* GdYTi3N5 (space group R3m): DFT-r2SCAN calculated band-gap energy 0.0 eV
* CuTiF6 (space group P4/mmm): DFT-r2SCAN net magnetic moment μ 0.0 μB/atom
* Sr3V2W2O12 (space group P4/mmm): r2SCAN+U crystal density 6.56 g/cm^3, E_compound − E_competing phases 71 meV/atom, electronic density of states at the Fermi level N(EF) 0.18 per eV per atom
* BaSrBe2O(BO3)2 (space group P312): r2SCAN+rVV10 modulus of rigidity 36.6 GPa, E-modulus 99.7 GPa
* hexagonal Cs2AgCrCl6: DFT-PBE formation energy -1.4 eV/atom
* NiMnS2 (space group R3m): r2SCAN+rVV10 stabilisation energy of the polar phase relative to the non-polar reference -110.1 meV/atom, polarization switching barrier 23.8 meV/atom
* EuRhPt (space group Imma): r2SCAN+U, with Eu²⁺ and U = 5 eV energy position of the first unoccupied 4f state from r²SCAN+U 8.9 eV, highest filled 4f level in r2SCAN+U -0.9 eV
* TbPd2AgIn2 (space group P-3m1): DFT-PBE incompressibility 87 GPa